- polar orthorhombic HfO2 [Pca21, No. 29], vacancy–carbon defect pair (VO–CO), charge +3, spin 1/2, on the O site with 3 Hf at a mean 2.10 Å and the O site with 4 Hf at a mean 2.18 Å, about C1 symmetry, nucleus: Hf with 6 O at 2.03 to 2.22 Å and 1 C at 2.32 Å, 2.32 Å from the atom with the most spin: HSE06 (remark: the electron may be partly the host's own; the isotropic part lacks core polarization) A_iso(¹⁷⁷Hf) -11.9 MHz, ¹⁷⁷Hf anisotropic hyperfine parameter b (A∥ = a + 2b) 2.22 MHz
- ZrHfO4 [Pc, No. 7], hydrogen–gallium defect pair (H_i–Ga_Hf), polar orthorhombic phase, Hf and Zr in alternate (001) planes, charge +1, spin 1/2, about C1 symmetry, nucleus: Hf with 7 O at 2.09 to 2.29 Å, 3.49 Å from the atom with the most spin: r2SCAN on HSE06 geometries (remark: a lower, rearranged state exists; the isotropic part lacks core polarization) A_iso(¹⁷⁷Hf) -13.0 MHz, ¹⁷⁷Hf anisotropic hyperfine parameter b (A∥ = a + 2b) -0.32 MHz
- HfSiO4 [I41/amd, No. 141], copper on the hafnium site (CuHf), charge -1, spin 1, about C2v symmetry, nucleus: Hf with 8 O at 2.12 to 2.29 Å, 3.45 Å from the atom with the most spin, mean of 2 alike: HSE06 (remark: hardly checked against measurements for such a metal; the isotropic part lacks core polarization) A_iso(¹⁷⁷Hf) -3.64 MHz, ¹⁷⁷Hf anisotropic hyperfine parameter b (A∥ = a + 2b) 0.18 MHz
- alpha-Al2O3 [R-3c], Hf on Al's site next to Hf on Al's site, charge +1, spin 1/2, about D3 symmetry, nucleus: Hf with 6 O at 2.01 to 2.15 Å, part of the defect and with the most spin, mean of 2 alike: r2SCAN on HSE06 geometries (remark: hardly checked against measurements for such a metal; the orbital term is left out, and may be large; the isotropic part lacks core polarization) A_iso(¹⁷⁷Hf) 21.3 MHz, ¹⁷⁷Hf anisotropic hyperfine parameter b (A∥ = a + 2b) 3.75 MHz
- m-ZrO2, nitrogen–hafnium defect pair (NO–HfZr), charge 0, spin 1/2, on the O site with 3 Zr at a mean 2.09 Å, about C1 symmetry, nucleus: Hf with 6 O at 2.04 to 2.24 Å and 1 N at 2.11 Å, part of the defect, 2.11 Å from the atom with the most spin: r2SCAN on HSE06 geometries (remark: this charge is never the stable one; the isotropic part lacks core polarization) A_iso(¹⁷⁷Hf) -26.8 MHz, ¹⁷⁷Hf anisotropic hyperfine parameter b (A∥ = a + 2b) -0.91 MHz